NaLiCdI$_4$ (No. 10) / r2SCAN+D3(BJ)-ATM (remark: doubtful) / direction-averaged hole mass m$_h$ (harmonic mean): 0.939 m0
K$_2$GeSeTe (No. 11) / LDA / direction-averaged hole mass m$_h$ (harmonic mean): 0.363 m0
ScTaN$_2$O (No. 46) / optB86b-vdW / direction-averaged hole mass m$_h$ (harmonic mean): 0.395 m0
RbNaBr$_2$ (No. 166) / LDA / direction-averaged hole mass m$_h$ (harmonic mean): 1.018 m0 / polycrystalline shear modulus in the Voigt-Reuss-Hill approximation: 10.04 GPa / Young's modulus (Voigt–Reuss–Hill average): 26.09 GPa / elastic stiffness constant C$_{11}$: 31.58 GPa / elastic stiffness constant C$_{12}$: 13.29 GPa
Sn$_2$Bi$_2$S$_5$ (No. 8) / r2SCAN (remark: doubtful: the gap is so narrow that the bands may be inverted) / direction-averaged hole mass m$_h$ (harmonic mean): 0.324 m0
Na$_2$HOCl (No. 99) / rVV10 (remark: doubtful) / direction-averaged hole mass m$_h$ (harmonic mean): 1.776 m0
Sr$_2$PbS$_3$ (No. 164) / r2SCAN / direction-averaged hole mass m$_h$ (harmonic mean): 0.508 m0
Na$_2$Ca$_2$SbBi (No. 99) / PBEsol+D3(BJ) (remark: doubtful) / direction-averaged hole mass m$_h$ (harmonic mean): 0.967 m0